First-principles data

| Formula | Symmetry | System | Functional | Remark | Highest phonon wavenumber at q = 0 (without LO–TO splitting) [1/cm] |
|---|---|---|---|---|---|
| Lu$_{3}$As$_{2}$Bi | P$\bar{3}$m1 | - | r²SCAN | without LO-TO splitting | 193 |
| Mo4Rh3Pt | Fmm2 | - | PBEsol | without LO-TO splitting | 255 |
| SnPb$_{4}$Se$_{3}$Te$_{2}$ | R3m | - | r²SCAN | without LO-TO splitting | 145 |
| SnGe$_{12}$Si$_{3}$ | P3m1 | under biaxial strain of +3% in the (0001) plane | PBEsol | without LO-TO splitting | 375 |